First-principles data

Calculations on ordered Ga0.6Al0.4Sb(100) surface (Imm2) (8.7 Å film) with r²SCAN yield an ionization potential of 4.89 eV.
With PBEsol, we obtain for the (010) surface of MgCd3S2Se2 (Cm) (10.5 Å film) an ionization potential of 5.96 eV.
With r²SCAN, we obtain for Si3Ge2Sn(11-20) surface (P3m1) (4.0 Å film, hydrogen-capped) an ionization potential of 5.15 eV.
Calculations on TlBiSeTe(11-20) surface (R3m) (8.7 Å film) with PBEsol yield an ionization potential of 4.57 eV.
Calculations on HgZn2Se3(100) surface (Imm2) (8.2 Å film) with RPBE yield an ionization potential of 5.47 eV.
Calculations on a sheet of HfZrS4 with r²SCAN yield an ionization potential of 6.67 eV.
With RPBE, we obtain for the (001) surface of α-cristobalite SiO2 (P41212) (7.1 Å film) an ionization potential of 8.05 eV. Experiment gives SiO2 (amorphous) an ionisation energy of 9.4 eV.
With PBEsol, we obtain for a nanosheet of ordered NbWTe1.5Se2.5 (remark: doubtful) an ionization potential of 5.25 eV.
With LDA, we obtain for In3P2Sb(100) surface (I-4m2) (4.3 Å film) an ionization potential of 4.94 eV.
With r2SCAN+D3(BJ)-ATM, we obtain for rubidium hexafluoroantimonate(11-20) surface (R-3) (11.6 Å film) an ionization potential of 10.17 eV.
Calculations on the (110) surface of rock-salt BaSe (Fm-3m) (4.7 Å film) with r²SCAN yield an ionization potential of 4.45 eV. Measurements on BaSe (cubic, Fm-3m) find an ionisation energy of 4.7 eV (298 K, photoelectric threshold).
Calculations on GaAlO3(11-20) surface (R-3) (7.3 Å film) with PBEsol yield an ionization potential of 7.07 eV.
With PBE+D3(BJ), we obtain for a nanosheet of ordered W0.5Mo0.5Se2 (Pmmn) (2 layers) an ionization potential of 5.00 eV.
Calculations on Bi_{Ti} in a sheet of ordered Zr0.5Ti0.5PCl (1 in 6) with r2SCAN+D3(BJ) (remark: doubtful) yield an ionization potential of 5.90 eV.
With r2SCAN+D3(BJ), we obtain for the (110) surface of zinc-blende SnC (F-43m) (9.0 Å film, hydrogen-capped) an ionization potential of 4.68 eV.
Calculations on ordered Sn0.25Si0.75(11-20) surface (P3m1) (10.0 Å film, hydrogen-capped) with PBEsol yield an ionization potential of 4.55 eV.
Calculations on SnSi2CGe2(100) surface (Imm2) (3.8 Å film) with LDA yield an ionization potential of 5.15 eV.
Calculations on antifluorite rubidium sulfide(111) surface (Fm-3m) (13.6 Å film) with PBE+D4 yield an ionization potential of 2.86 eV.
Calculations on a nanosheet of PbGeBr2I2 (P2/m) (1 layer) with rVV10 yield an ionization potential of 6.44 eV.
With PBEsol+D3(BJ), we obtain for ordered Sn0.5Si0.5O2(010) surface (Cmmm) (9.8 Å film) an ionization potential of 7.05 eV.
With HSE06, we obtain for the (001) surface of cubic RbBH4 (F-43m) (17.4 Å film) an ionization potential of 7.50 eV.
With PBE0@PBE, we obtain for the (100) surface of BaZrO3 (I4/mcm) (6.0 Å film) an ionization potential of 6.28 eV.
With PBEsol, we obtain for the (11-20) surface of InScZnO4 (R3m) (3.4 Å film) an ionization potential of 6.03 eV.
With PBEsol, we obtain for MnHgSeTe(11-20) surface (P3m1) (8.8 Å film) (remark: not the ground state) an ionization potential of 4.78 eV.